Simulation summary

Carbon on the nitrogen site (C_N) (site 2 of 6) in MoN6TaW4 (P3m1) (on 1 of 24 sublattice sites) was studied in r2SCAN meta-GGA, where its a-axis length equals 2.963 Å, its c lattice constant equals 18.86 Å, its average of the 4 shortest interatomic distances from the doping site equals 2.064 Å and its change in cell volume per atom equals 0.404 %. GaMoNi14 (P4/mmm) was studied in r2SCAN meta-GGA, where its a-axis length equals 4.988 Å and its c lattice constant equals 7.025 Å. Iridium on the gold site (Ir_Au) in Au2Nb3 (I4/mmm) (x_Ir = 10%) was studied in r2SCAN meta-GGA, where its a-axis length equals 3.391 Å, its c lattice constant equals 15.32 Å, its average of the 14 shortest interatomic distances from the doping site equals 3.016 Å and its change in cell volume per atom equals -0.361 %. Yttrium on the gadolinium site (Y_Gd) in Ag2Gd (I4/mmm) (on 1 of 9 sublattice sites) was studied in DFT (PBEsol), where its a-axis length equals 3.688 Å, its c lattice constant equals 9.233 Å, its average of the 10 shortest interatomic distances from the doping site equals 3.041 Å and its change in cell volume per atom equals -0.245 %.